{"compound": "ordered Mg0.5Zn0.5O", "space_group": "Pmn21", "system": "+2% strain applied along the [010] axis", "method": "rigid-ion Morse (force field)", "E_strain [meV per atom]": 0.345, "σ (uniaxial, tension positive) [GPa]": 0.498}
{"compound": "ordered ZnS0.75Te0.25", "space_group": "Cm", "system": "ε_biax = -1% in the (001) plane", "method": "DFT-PBE", "E_strain [meV per atom]": 1.404, "⟨σ_∥⟩ (tension positive) [GPa]": -1.077}
{"compound": "ordered AlAs0.5Sb0.5", "space_group": "P3m1", "system": "ε_biax = -2% in the (0001) plane", "method": "DFT-PBEsol", "E_strain [meV per atom]": 9.069, "⟨σ_∥⟩ (tension positive) [GPa]": -2.835}
{"compound": "MnPd2", "space_group": "Pnma", "system": "+1% strain applied along the [001] axis", "method": "CHGNet 0.3.0 (machine-learned potential)", "remark": "doubtful: it relaxed to a cell whose proportions differ from the given one's by over 8%", "E_strain [meV per atom]": 0.226, "σ (uniaxial, tension positive) [GPa]": 0.488}
{"compound": "Al3As5Ga3N", "space_group": "Pm", "system": "-1.2% strain applied along the [001] axis", "method": "PET-MAD-S 1.6 (machine-learned potential)", "E_strain [meV per atom]": 1.252, "σ (uniaxial, tension positive) [GPa]": -1.609}
{"compound": "Ba3ZrTi2O9", "space_group": "Amm2", "system": "+3% biaxial strain in the (100) plane, other dimensions held", "method": "rigid-ion Morse (force field)", "remark": "doubtful", "E_strain [meV per atom]": 26.18, "⟨σ_∥⟩ (tension positive) [GPa]": 8.957}
{"compound": "PdPtTe2", "space_group": "P-3m1", "system": "-1.2% strain applied along the [1-100] axis", "method": "PET-OMAD-S (machine-learned potential)", "E_strain [meV per atom]": 0.629, "σ (uniaxial, tension positive) [GPa]": -0.717}
{"compound": "AlGa2InP4", "space_group": "Amm2", "system": "ε_biax = -2% in the (100) plane", "method": "DFT-PBEsol", "E_strain [meV per atom]": 9.161, "⟨σ_∥⟩ (tension positive) [GPa]": -3.388}
{"compound": "B3C3Ce", "space_group": "R3m", "system": "ε_biax = +1.5% in the (0001) plane", "method": "CHGNet 0.3.0 (machine-learned potential)", "remark": "doubtful: it relaxed to a cell whose proportions differ from the given one's by over 8%", "E_strain [meV per atom]": 0.777, "⟨σ_∥⟩ (tension positive) [GPa]": 0.763}
{"compound": "PdSi3Ti2V2", "space_group": "Pm", "system": "+1% strain applied along the [001] axis", "method": "MACE-MPA-0 (machine-learned potential)", "E_strain [meV per atom]": 0.374, "σ (uniaxial, tension positive) [GPa]": 0.823}
{"compound": "N4PSc5", "space_group": "I4/m", "system": "ε_biax = +0.75% in the (001) plane", "method": "PET-MAD-S 1.6 (machine-learned potential)", "E_strain [meV per atom]": 1.750, "⟨σ_∥⟩ (tension positive) [GPa]": 2.892}
{"compound": "AgO6SbTi2", "space_group": "R3", "system": "ε_biax = -0.75% in the (0001) plane", "method": "MACE-MPA-0 (machine-learned potential)", "E_strain [meV per atom]": 0.858, "⟨σ_∥⟩ (tension positive) [GPa]": -1.271}